compound; space group; case; method; result
hexagonal GaInO3; #194; temperature: 300, bands: hse06, carriers: electrons, doping: 19; AMSET (r²SCAN's bands fitted to HSE06's, with spin-orbit coupling); "Seebeck coefficient calculated with AMSET at 300 K and an electron concentration of 10¹⁹ cm⁻³ -111 uV/K; maximum n-type power factor at 300 K (AMSET) 3.7 μW/(cm K²); maximum n-type power factor along the best axis at 300 K (AMSET) 3.7 μW/(cm K²); AMSET peak σS² along the most favourable axis divided by σS² along the least favourable axis at equal n-type doping and 300 K 1.0; peak n-type ZT at 300 K with an assumed lattice thermal conductivity 0.10"
Zr2AsTe2; R-3m; -; r²SCAN+D4; "crystallographic density D_x 6.42 g/cm3; signed distance to the hull of all other phases (positive above) -16 meV/atom; N(E_F) 0.34 per eV per atom"